compound	case	method	remark	electronic reaction energy [eV]	reaction free energy with each gas at 1 bar (200 °C) [eV]	reaction free energy with each gas at 1 bar (300 °C) [eV]	reaction free energy with each gas at 1 bar (400 °C) [eV]
reaction W((CH3)3CN)2(N(CH3)2)2(g) + 9 H2(g) → W(s) + 2 N2(g) + 12 CH4(g)	-	rev-vdW-DF2	this method missed its lab check, putting depositions too far uphill	-6.73	-9.29	-9.96	-10.60
reaction Ti(N(CH3)2)4(g) + 2 SiH3Cl(g) → TiSi2(s) + 2 HN(CH3)2(g) + 2 CH3NCH2(g) + 2 H2(g) + 2 HCl(g)	-	optB88-vdW//rev-vdW-DF2	this method missed its lab check, putting depositions too far uphill	4.28	0.95	0.31	-0.33
the reaction Ru(hfac)2(CO)2(g) + 7/2 O2(g) → Ru(s) + 5 CF2O(g) + CO2(g) + 6 CO(g) + 2 HF(g)	hfac: hexafluoroacetylacetonate	rev-vdW-DF2	this method missed its lab check, putting depositions too far uphill	-7.77	-15.90	-17.46	-19.01
reaction Rh(hfac)(CO)2(g) + 3 NH3(g) → Rh(s) + 3 HCN(g) + 4 CO(g) + 1/2 H2(g) + 6 HF(g)	hfac: hexafluoroacetylacetonate	r2SCAN+rVV10//rev-vdW-DF2	this method missed its lab check, putting depositions too far uphill	7.62	-0.16	-1.60	-3.04
reaction Ni(EtCp)2(g) + 14 H2O2(g) → Ni(s) + 14 CO2(g) + 23 H2(g)	-	r2SCAN+rVV10//rev-vdW-DF2	this method missed its lab check, putting depositions too far uphill	-34.90	-51.40	-53.94	-56.50
the reaction Ti(N(CH3)2)4(g) + 1/3 Si3H8(g) → TiSi(s) + 4 CH3NCH2(g) + 10/3 H2(g)	-	optB88-vdW//rev-vdW-DF2	this method missed its lab check, putting depositions too far uphill	5.08	0.56	-0.23	-1.02
reaction Mo(acac)3(g) + 5/4 CH3CH2OH(g) → Mo(s) + 7/2 CH3CCC(CH3)O(g) + 15/4 H2O(g)	acac: acetylacetonate	r2SCAN+rVV10//rev-vdW-DF2	this method missed its lab check, putting depositions too far uphill	9.61	4.66	3.71	2.77
reaction 2 Al(CH3CH(CH2)CH3)3(g) + Cu(acac)2(g) → CuAl2(s) + 3/2 CH3CHCHC(CH3)O(g) + 6 CH3C(CH2)CH3(g) + 5/2 CO(g) + 4 H2(g)	acac: acetylacetonate	rev-vdW-DF2	this method missed its lab check, putting depositions too far uphill	6.77	-2.42	-4.06	-5.70
the reaction RhCl(CO)2(g) + 2 Al(CH3)3(g) → RhAl(s) + Al(CH3)2Cl(g) + 2 CO(g) + 4 CH3(g)	-	RPBE//rev-vdW-DF2	this method missed its lab check, putting depositions too far uphill	4.20	1.36	0.86	0.36
reaction CuI(g) → Cu(s) + 1/2 I2(g)	-	rev-vdW-DF2	this method missed its lab check, putting depositions too far uphill	-1.65	-1.17	-1.08	-0.99
reaction Co(acac)2(g) + 3 HCHO(g) → Co(s) + 3 C2H2(g) + 7 CO(g) + 7 H2(g)	acac: acetylacetonate	rev-vdW-DF2	this method missed its lab check, putting depositions too far uphill	14.38	3.62	1.77	-0.08
reaction MoOCl4(g) + 3 SiH4(g) → MoSi2(s) + SiCl4(g) + 5 H2(g) + H2O(g)	-	r2SCAN+rVV10//rev-vdW-DF2	this method missed its lab check, putting depositions too far uphill	-4.48	-5.84	-6.12	-6.41
reaction ZrCp2Cl2(g) + 17/2 SiH2Cl2(g) → ZrSi2(s) + 13/2 SiCl2(g) + 5 C2H4(g) + 1/2 H2(g) + 6 HCl(g)	-	optB88-vdW//rev-vdW-DF2	this method missed its lab check, putting depositions too far uphill	15.50	9.23	7.93	6.64
the reaction Ti(C6H6)2(g) + 18 H2(g) → Ti(s) + 12 CH4(g)	-	RPBE//rev-vdW-DF2	this method missed its lab check, putting depositions too far uphill	-14.44	-8.42	-7.75	-7.01
the reaction 1/2 [ScBr3]2(g) + 4 SiCl4(g) + 7/2 H2(g) → ScSi(s) + 3 SiBrCl3(g) + 7 HCl(g)	-	r2SCAN+rVV10//rev-vdW-DF2	this method missed its lab check, putting depositions too far uphill	7.19	5.57	5.24	4.91